Simulation summary

r2SCAN predicts that orthorhombic intermetallic LaNi3Ir2 (space group Cmmm) has a hyperbolic bandwidth of 0.00 eV and a mean interband ε″ (800–2500 nm) of 58.
r2SCAN predicts that monoclinic intermetallic Ba2AgIn2 (space group C2/m) has a hyperbolic bandwidth of 0.00 eV and a mean interband ε″ (800–2500 nm) of 28.
r2SCAN gives tetragonal intermetallic YCuIn2 (space group I4/mmm) a hyperbolic bandwidth of 0.00 eV and a mean interband ε″ (800–2500 nm) of 43.
r2SCAN predicts that tetragonal intermetallic Sc2Pt2Zn (space group P4/mbm) has a hyperbolic bandwidth of 0.00 eV and a mean interband ε″ (800–2500 nm) of 42.
r2SCAN predicts that tetragonal TiLaPO (space group P4/nmm) has a hyperbolic bandwidth of 0.25 eV and a mean interband ε″ (800–2500 nm) of 6.4.
r²SCAN+rVV10 gives orthorhombic intermetallic Au3Sn2Bi3 (space group Cmcm) a hyperbolic bandwidth of 0.00 eV and a mean interband ε″ (800–2500 nm) of 74.
r2SCAN gives monoclinic intermetallic La3Cu4Ga2 (space group C2/m) a hyperbolic bandwidth of 0.00 eV and a mean interband ε″ (800–2500 nm) of 48.
r2SCAN predicts that Mg3Hf2 (space group R-3m) has a hyperbolic bandwidth of 0.00 eV and a mean interband ε″ (800–2500 nm) of 64.